HSE predicts that a (112̄0) slab of NaMgCuF₆ (P312, trigonal) (5.1 Å slab) (remark: doubtful: the run may have ended in a false, metastable or unconverged electronic or spin state) has a net spin moment of 0.0 μB/atom.
GGA-PBEsol gives a (001)-oriented film of NiAu (around 14 angstroms thick, outermost gold swapped out for silver) a net spin moment of 0.2 μB/atom.
HISS gives Mn₃Fe₃Ni₄ (P4/mmm, tetragonal) a net spin moment of 2.3 μB/atom.
r²SCAN predicts that a (010) slab of Co₂Pt₂NiAl (C2/m, monoclinic) (3.7 Å slab) has a net spin moment of 0.8 μB/atom.
LDA gives Mn₂Ni₄Zn₃ (C2/m, monoclinic) a net spin moment of 0.8 μB/atom.
HSE predicts that a (112̄0) slab of RbGdO₂ (R3̄m, rhombohedral) (7.0 Å slab) has a net spin moment of 1.8 μB/atom.
LDA predicts that a (100) slab of NaCuF₃ (Pnma, orthorhombic) (8.3 Å slab) has a net spin moment of 0.0 μB/atom.
GGA-PBEsol predicts that a (112̄0) slab of NaGdSe₂ (R3̄m, rhombohedral) (8.3 Å slab) has a net spin moment of 1.8 μB/atom.